Computed values

PtPdTe2Se2 (Pc), (010) surface, 13.0 Å film by r²SCAN => workfunction 4.53 eV
Mg5Y (R32), (10-10) surface, 4.8 Å film by vdW-DF-C09 (remark: doubtful: it includes the strain energy of another functional's geometry) => surface energy σ 0.97 J/m²
orthorhombic TiTaRu₂ intermetallic (Cmmm), Ni at the Ru position (Ni_Ru) (site 1 of 2), sublattice concentration 1/12 by GGA-PBEsol => substitution energy 0.40 eV
tetragonal Y₂MnAsO₈ (I4̄m2), (100)-oriented surface, 10.6-Å-thick slab by r2SCAN+rVV10 => EA 5.06 eV
Y8SiAs4S3 (R-3m), neutral Ne interstitial, 32-atom cell by r²SCAN => D(E) averaged from about 0.4 eV below to about 0.4 eV above EF 0.215 states/eV per atom
Cd3Se2Te (Fdd2), neutral Cd vacancy (site 3 of 3), 24-atom cell by optB88-vdW (remark: doubtful) => M_tot per cell 0.178 Bohr magnetons, largest atomic spin magnetic moment 0.041 Bohr magnetons
orthorhombic titanium molybdenum silicide Ti₃MoSi₄ (Cmc2₁), neutral Mo vacancy defect (v_Mo), 32-atom cell, chemical potentials of the pure elements by HSE06 (remark: doubtful: it includes the strain energy of another functional's geometry) => formation energy E_f 1.68 eV
orthorhombic AgRh₃NiPt₄ intermetallic (Fmm2) by GGA-PBEsol => average volume per atom 14.2 Å³ per atom